A Zn atom (bonded to 4 O; 2.92 Å from the defect) at an O vacancy (charge +2; the missing O was bonded to 1 In, 2 Ga and 1 Zn; nearest metals In at 1.9 Å, Ga at 2.2 Å, Zn at 2.2 Å, Ga at 2.3 Å and Zn at 2.9 Å) in amorphous In-Ga-Zn oxide (In:Ga:Zn = 2:1:1) was studied in r²SCAN (remark: not checked against measurements; a learned potential made the glass; without the cell's charged background, about 0.2 eV higher per unit of positive charge; with the core hole its sign may differ), where its initial-state Zn 1s core-level shift (CLS) from the mean Zn binding energy in the defect-free film equals 0.00 eV and its initial-state ΔBE(Zn 1s) vs. the same atom without the defect equals -0.17 eV. tantalum at the coincidence-lattice interface between the (110) face of Mo and the (0001) face of Ti (interfacial solute density of one atom per 1.05 nm², 15:14 surface cells in coincidence at 0.4°, titanium layer strained by 1.4% and -0.6%) was studied in PBEsol (remark: the same calculation in r2SCAN missed its lab check; an idealized interface, with no sites tried inside the Ti; the partner has distorted), where its solute-induced change in the work of separation per solute atom in the Rice-Wang model, solute on the Ti side after fracture (negative = embrittling) equals 2.41 eV. Within r²SCAN, BP (No. 216) (tensile axis ∥ [111], all other σ_ij = 0) is found to have a transverse strain ε_[11̄0] under an applied tensile strain of 1% of -0.1 %, a transverse strain ε_[11̄0] under an applied tensile strain of 2.5% of -0.2 %, a transverse strain ε_[11̄0] under an applied tensile strain of 5% of -0.3 %, a transverse strain ε_[11̄0] under an applied tensile strain of 7.5% of -0.4 %, a transverse strain ε_[11̄0] under an applied tensile strain of 10% of -0.5 % and a transverse strain ε_[11̄0] under an applied tensile strain of 12.5% of -0.5 %. Within r²SCAN, an In atom (bonded to 6 O; 3.69 Å from the defect) at interstitial H (charge -1; as a hydroxyl; nearest metals In at 2.7 Å, In at 2.8 Å, In at 2.9 Å, In at 3.2 Å and In at 3.7 Å) in In₂O₃ (amorphous) (remark: such values missed their lab check, which had only other elements; a learned potential made the glass; metals trap two of the electrons, and in HSE06 such forms are almost never as stable as charge +1) is found to have an indium-115 quadrupolar coupling C_Q of -139 MHz and a quadrupolar asymmetry parameter η_Q of 0.74. An O atom (bonded to 2 In, 1 Ga and 1 Zn; 2.57 Å from the defect) at an O vacancy with one H 3.8 Å away (charge -1; as H on metal; the missing O was bonded to 1 Ga and 2 Zn; the metals nearest to the vacant site are In at 1.6 Å, In at 1.8 Å, Zn at 1.9 Å, Zn at 3.5 Å and In at 3.6 Å) in a-InGaZnO (In:Ga:Zn = 5:1:3) was studied in r²SCAN (remark: such values missed their lab check; a learned potential made the glass; it may ionize in a larger cell; metals trap two of the electrons, and in HSE06 such forms are almost never as stable as charge +1), where its ¹⁷O quadrupole coupling constant (C_Q) equals 2.29 MHz and its quadrupolar asymmetry parameter η_Q equals 0.63. Within r²SCAN, an O vacancy with added NH near the interface of Al2O3 on GaN(0001) (GaN(0001)/a-Al₂O₃, Ga face, interface 1, distance 0.8 Å into a-Al₂O₃) (remark: one site in one model; not checked against measurements) is found to have a NH binding energy (positive = bound) vs. the free radical, charge state +1 before and after of 4.28 eV, a NH binding energy (positive = bound) vs. the free radical, charge state 0 before and after of 6.26 eV and a NH binding energy (positive = bound), free-radical reference, Fermi level at the bottom of the GaN conduction band of 6.26 eV. An O atom (bonded to 3 Al at 1.77 to 1.85 Å; 2.0 Å from the defect's centre; 1.6 Å into the amorphous Al2O3 from the interface) at an O vacancy with added 2 H (charge +2; 3.0 Å into the amorphous Al2O3 from the interface) in a stack of amorphous Al2O3 on amorphous SiO2 was studied in PBEsol ΔSCF on HSE06 geometries (remark: atoms' shifts narrowly missed their lab check; one small model of the interface), where its E_B(O 1s, with defect) − E_B(O 1s, same atom without defect) equals 1.97 eV, its initial-state term of ΔE_B(O 1s) relative to the same atom in the defect-free model equals 2.04 eV and its final-state term of ΔE_B(O 1s) relative to the same atom in the defect-free model equals -0.07 eV. N replacing O near the interface between an Al₂SiO₅ overlayer and GaN(0001) (interface 1: amorphous Al₂SiO₅ on the (0001) Ga-terminated face of GaN, site 0.8 Å into the Al₂SiO₅, bonded to 2 Al + 1 Ga) was studied in HSE06 (remark: one site in one model; a metastable level; not converged with the cell's size; this method missed its lab check), where its vertical charge transition level above the GaN VBM (charge +2 → +1) equals 3.11 eV, its ionic relaxation energy in charge state +1 after a vertical transition from charge state +2 equals 1.37 eV, its vertical charge transition level above the GaN VBM (charge +1 → +2) equals 0.31 eV, its ionic relaxation energy in charge state +2 after a vertical transition from charge state +1 equals 1.42 eV and its mass-weighted displacement ΔQ between charge states +2 and +1 equals 2.9 amu^½ Å. As on Ga's site next to Be on Ga's site in zinc-blende GaAs (F-43m) (charge 0, spin 1/2, about Cs symmetry) was studied in r²SCAN on HSE06 geometries, where its spin population summed over all As atoms equals 0.86 electrons, its spin population summed over all Be atoms equals 0.01 electrons and its spin population summed over all Ga atoms equals 0.13 electrons. Within r²SCAN, SiC (F-43m) (in tension along [211], other stresses relaxed) is found to have a Cauchy stress at 15% tensile strain of 50.4 GPa, a Cauchy stress at 17.5% tensile strain of 50.9 GPa, a Cauchy stress at 18.8% tensile strain of 50.1 GPa and a Cauchy stress at 20% tensile strain of 47.4 GPa. An In atom (bonded to 5 O; to 6 O without the defect; 2.43 Å from the defect) at an O vacancy holding one H (charge -1; as H on metal; the missing O was bonded to 2 In, 1 Ga and 1 Zn; nearest metals Ga at 1.9 Å, Zn at 2.1 Å, In at 2.2 Å, In at 2.4 Å and In at 3.6 Å) in amorphous In-Ga-Zn oxide (In:Ga:Zn = 3:2:1) was studied in r²SCAN (remark: such values missed their lab check, which had only other elements; a learned potential made the glass; it may ionize in a larger cell; metals trap two of the electrons, and in HSE06 such forms are almost never as stable as charge +1; the sign means little, as η is near 1), where its indium-115 quadrupolar coupling C_Q equals 195 MHz and its quadrupolar asymmetry parameter η_Q equals 0.94. Within PBE0-D3(BJ)/SMD//B3LYP-D4, the aqueous cleavage of the Si-C bond of Si(OH)3-CH3 (a cluster model of a low-k organosilicate) by acid hydrolysis with H3O⁺ (6 further explicit waters, etchant at 1 mol/L, dissociative path) (remark: this method missed its lab check; the change with temperature is unreliable; probably too high, as the hydronium must stay beside the bond) is found to have a log10 of the reaction rate per bond in 1/s from the Eyring equation at 80 °C with 1 M etchant of -13.3 and a log10 of the reaction rate per bond in 1/s from the Eyring equation at 160 °C with 1 M etchant of -10.2. Within RPBE//rev-vdW-DF2, the elementary step SiClF₂* → SiF₂* + Cl* on the Si-terminated (210) surface of HfSi (cell with b < c < a) (remark: not checked against measurements) is found to have a reaction energy with each species adsorbed separately of -0.15 eV. Within r²SCAN, vacancy-mediated migration of Na in TiC (No. 225) (Ti-site substitutional–vacancy pair, vacancy also on the Ti site) (remark: this method missed its lab check; a lower path may be missing) is found to have an activation energy of diffusion at a fixed vacancy concentration of 2.41 eV. Within r²SCAN, the Ir_Cu-H_i pair in Cu (No. 225) (108 atoms in the defect-free supercell) (remark: not checked against measurements; only an order of magnitude, with no vibrational entropy) is found to have a log₁₀ K_pair at 100 °C (dilute-limit equilibrium ratio of pair concentration to the product of isolated-solute concentrations, all per host atom) of 2.7 and a log₁₀ K_pair at 400 °C (dilute-limit equilibrium ratio of pair concentration to the product of isolated-solute concentrations, all per host atom) of 2.0. Within optB86b-vdW on r²SCAN geometries, vacancy-mediated migration of Os in VN (No. 187) (replacing vanadium, with a vanadium-site vacancy as its partner) (remark: the same calculation in r2SCAN missed its lab check) is found to have an activation energy of diffusion at a fixed vacancy concentration of 2.43 eV. atomic I on the mixed Co/Si-terminated CoSi₂(110) surface was studied in rev-vdW-DF2 (remark: this method missed its lab check on binding energies), where its harmonic ΔG_ads at 200 °C, 10 Pa equals -1.65 eV, its harmonic ΔG_ads at 300 °C, 10 Pa equals -1.45 eV and its harmonic ΔG_ads at 400 °C, 10 Pa equals -1.24 eV. An In atom (bonded to 6 O; 2.95 Å from the defect) at an O vacancy holding one H (charge -1; as H on metal; the missing O was bonded to 4 In; nearest metals In at 1.6 Å, In at 2.0 Å, In at 2.3 Å, In at 2.7 Å and In at 3.8 Å) in amorphous In-Ga-Zn oxide (In:Ga:Zn = 4:1:1) was studied in r²SCAN (remark: such values missed their lab check, which had only other elements; a learned potential made the glass; it may ionize in a larger cell; metals trap two of the electrons, and in HSE06 such forms are almost never as stable as charge +1), where its indium-115 quadrupolar coupling C_Q equals -153 MHz and its quadrupolar asymmetry parameter η_Q equals 0.40. Ca on Hf's site next to Nb on Hf's site in monoclinic HfO2 (P21/c) (charge -2, spin 1/2, about C1 symmetry, nucleus: O with 3 Hf at 2.08 to 2.28 Å and 1 Nb at 2.27 Å, 2.27 Å from the atom with the most spin) was studied in HSE06, where its ¹⁷O isotropic hyperfine coupling constant equals -0.27 MHz, its ¹⁷O anisotropic HFCC A_aniso (A∥ = A_iso + 2A_aniso) equals -3.15 MHz, its atomic spin population (Voronoi partitioning) equals 0.029 electrons and its site-projected net spin of p character (PAW sphere) equals 0.006 electrons. the [Ti(NH₃)(OH)₄(H₂O)] species in an aqueous medium (distorted octahedron, spin multiplicity 1) was studied in B3LYP-D4/C-PCM with no outer waters, where its titanium–ammonia bond length equals 2.304 Å, its shortest Ti–OH bond length equals 1.852 Å, its maximum Ti–OH bond distance equals 1.882 Å and its Ti–O_w bond distance equals 2.524 Å. interstitial H hopping along the (110) twin boundary in MnP-type NiSi was studied in r²SCAN (remark: not checked against measurements), where its energy change on moving the defect from bulk NiSi to the boundary (negative if energetically favourable) equals -0.06 eV. A C atom (in C2H5; bonded to 2 H and C, and to O of the surface) of reacted AlEt3 (split into C4H10Al (on Cu and O) and C2H5O (with O from the slab, with no bond to the surface)) on pristine Cu₂O (111) facet (θ = 0.81 nm⁻²) was studied in r²SCAN ΔSCF on r²SCAN+rVV10 geometries (remark: not checked against measurements; another termination may be more stable; the surface is metastable, as it has a lower form; other products may be lower; less sure, as electrons probably drifted into a level that the hole pulls down), where its core-level shift (CLS) of C 1s relative to carbon bonded to 2 H, one C and one Al in the free AlEt3 molecule equals 2.40 eV and its core-hole screening contribution to the C 1s BE shift, referenced to C bonded to 2 H, C and Al in gaseous Al(C2H5)3 equals -1.01 eV. Within r²SCAN ΔSCF on r²SCAN+rVV10 geometries, a surface O atom (bonded to 2 La, and to Si of the adsorbate; accepting an H bond from O; level with the adsorbate-free surface's top heavy atom) beside the adsorbed product of the step O-H* + SiH3(NiPr2) → O-SiH3* + HNiPr2 on hydroxylated (0001) slab of hexagonal La₂O₃ (OH coverage: 10.0 nm⁻²) (θ = 0.83 nm⁻²) (remark: its lab check passed, but had no case like this; one of several forms of this termination; the surface is metastable, as it has a lower form; the substrate's O line converged slowly; the product may have lower forms; a little less sure, as it converged slowly) is found to have an O 1s core-level shift with respect to the substrate line of 2.11 eV and a final-state component of the O 1s CLS (referenced to the substrate line) of 1.10 eV. t-PbZr₀.₅Ti₀.₅O₃(001) (space group P4mm) between TiC(001) electrodes in short circuit (17 cation planes thick, ending in (Zr,Ti)O2, ordered alloy, rock-salt TiC strained to fit the film, abrupt single-domain model) was studied in TASK on r²SCAN+rVV10 geometries (remark: the same calculation in HSE06 missed its lab check; the electrode is strained by up to 7.7%; carriers spilled into the film in r2SCAN+rVV10, so barriers and fields reflect a pinned band edge, not the interface), where its Schottky barrier for electrons Φ_Bn (P away from the contact) equals 1.33 eV, its electron Schottky barrier height with polarization pointing toward the interface equals -0.18 eV, its hole Schottky barrier height with polarization pointing away from the interface equals 2.10 eV and its E_F − E_V at the interface that the polarisation points towards equals 3.61 eV.